Calculated properties

Formula & Symmetry & Method & Remark & Result & experimental value \\
\hline
film of Bi on In2AsP (001) & - & r2SCAN with HSE06 band edges & this method failed a lab check: a barrier's change between two contacts on one III–V crystal; this method failed a lab check: a barrier's change between two nitrides or other such compounds on Si or Ge & φBn 0.178 eV; φBp 0.573 eV & - \\
P63/mmc PdTe(10-11) on Im-3m W(110) & - & r2SCAN+rVV10 & - & interfacial work of separation 3.03 J m⁻²; closest atomic contact across the interface 2.63 Å; Φ(PdTe) − Φ(W) -0.0510 eV & - \\
P63/mmc Mg(0001) on Fm-3m K2Te(111) & - & r2SCAN+rVV10 with HSE06 band edges & this method failed a lab check: a barrier's change between two metals on one substrate & φBn 1.43 eV; φBp 1.35 eV & - \\
P2_1/c Bi2O3 (010) deposited on P3_121 BaZnO2 (10-10) & - & r2SCAN+rVV10 with HSE06 band edges & - & VBM of Bi2O3 relative to BaZnO2 0.372 eV; CBM of Bi2O3 relative to BaZnO2 -0.548 eV & - \\
Fm-3m Al(111) on I41/amd Sn(100) & - & r2SCAN+rVV10 & - & interfacial work of separation 1.21 J m⁻²; closest atomic contact across the interface 2.85 Å; Φ(Al) − Φ(Sn) 0.0484 eV & - \\
Nd2ScSi2(1 0 0) & #127 & r²SCAN & - & surface energy σ 1.28 J m⁻² & - \\
Pmmn Cu3Al (100)/P6_3/mmc V2AlC (0001), coincidence cell 2 & - & r2SCAN+rVV10 & - & interfacial work of separation 4.31 J m⁻²; closest atomic contact across the interface 2.44 Å; Φ(Cu3Al) − Φ(V2AlC) 0.0328 eV & - \\
P4/mmm TiAl (101)/P6_3/mmc V2AlC (0001) & - & r2SCAN+rVV10 & - & interfacial work of separation 5.16 J m⁻²; closest atomic contact across the interface 2.72 Å; Φ(TiAl) − Φ(V2AlC) -0.492 eV & - \\
Si0.90625Ge0.09375/Si0.53125Ge0.46875 on Si0.75Ge0.25(001) & - & HSE06 + spin-orbit coupling & - & CBM of Si0.53125Ge0.46875 relative to Si0.90625Ge0.09375 0.252 eV; VBM of Si0.90625Ge0.09375 relative to Si0.53125Ge0.46875 -0.318 eV; calculated bandgap of Si0.90625Ge0.09375 0.986 eV; calculated bandgap of Si0.53125Ge0.46875 0.920 eV & - \\
KTaO3/PbHf0.75Ti0.25O3 on YInO3(001) & - & a dielectric-dependent hybrid + spin-orbit coupling & - & VBM of KTaO3 relative to PbHf0.75Ti0.25O3 -0.983 eV; calculated bandgap of KTaO3 3.73 eV; calculated bandgap of PbHf0.75Ti0.25O3 3.07 eV & - \\
V2C & Pbcn & r²SCAN & - & ΔHf -0.56 eV/atom & V2C (β, hexagonal, P63/mmc): formation enthalpy -147.4 kJ/mol (298 K) \\
Pa-3 ZnSe2(100) on Pm-3m KHgF3(100) & - & r2SCAN+rVV10 with HSE06 band edges & - & VBM of ZnSe2 relative to KHgF3 1.77 eV; CBM of ZnSe2 relative to KHgF3 1.26 eV & - \\